Pt(111) bearing 0.9 terrace O per nm², etch step *Pt + *O → PtO(g) (the Pt is an adatom, and takes O from the terrace), 1.07 nm^2 surface supercell / r2SCAN+rVV10 (remark: its electronic state is in doubt) / r(Pt-O) at the TS, bond formed 2.24 Å / Pt–O separation at the saddle point (shortest of 3 bonds broken in the reaction) 2.04 Å / Pt–O separation at the saddle point (longest of 3 bonds broken in the reaction) 2.71 Å / lower bound on ν‡, the imaginary frequency at the saddle point 153 cm⁻¹